Simulation summary

Formula & Case & Theory & Remark & Result \\
\hline
α-cristobalite SiO2(101) with 4.9 single silanols per nm² & reaction O-H* + SnMe(NMe2)3 → O-SnMe(NMe2)2* + HNMe2 (first ligand exchange), 1.63 nm² cell & HSE06-D3(BJ)//r2SCAN+rVV10 & - & calculated gap between the highest occupied and lowest unoccupied levels of the unreacted thin slab (surface states included) 7.75 eV; highest occupied level of the slab relative to the vacuum level before the reaction -9.20 eV; position of the initial slab's lowest empty electronic state relative to E$_{vac}$ -1.44 eV; calculated transition-state bandgap of the thin slab with surface states included 4.58 eV; calculated E$_{gap}$ (thin slab, incl. surface states, after reaction, any gas product removed) 4.97 eV; E$_{HOMO}$ − E$_{vac}$ of the slab after the reaction step with any gaseous product removed -5.91 eV \\
Ir(111) with no preadsorbed species & band of the skeletal bend at CH bonded to two C and Ir (mixed with the symmetric Ir-C stretch of CH bonded to two C and Ir; the 4th highest in wavenumber of 4 such; 2 modes per cell) at the reacting site after the step RuCp2 → Ru(C5H5)* + C5H5*, 1.0 nm² cell & PBEsol & not checked against measurements; the product may have lower forms & infrared intensity per cell for polarization perpendicular to the surface 0.0 km/mol \\
a shorted capacitor of tetragonal (P4mm) BaTiO3 (001) between Pt(001) electrodes & 17 cation planes thick, ending in TiO2, fcc Pt strained to fit the film, abrupt single-domain model, with Nb in place of all the outermost cations at its top interface, polarized toward the top interface & PBEsol on r2SCAN+rVV10 geometries & the same calculation in HSE06 missed its lab check; a band edge may be pinned at the Fermi level & Schottky barrier for electrons Φ$_{Bn}$ (P away from the contact) 0.29 eV; Φ$_n$ (P pointing toward the interface) 0.50 eV; hole barrier height for polarization directed away from the interface 1.54 eV; depth of the valence-band maximum below the electrode Fermi level (P toward the interface) 1.33 eV \\
intermediate in aqueous ClO⁻ oxidation of the Ge-Si bond in the GeH(SiH$_3$)(OH)-SiH$_3$ SiGe cluster model & 3 further explicit waters, etchant at 1 mol/L, multistep oxidation; at this point: with the bond whole & ωB97M-V/SMD//B3LYP-D4 & - & WBI of the Ge–Si bond to the leaving group 0.88; IAO charge on the central Ge atom 0.41 e; q$_{IAO}$(leaving Si) 0.56 e \\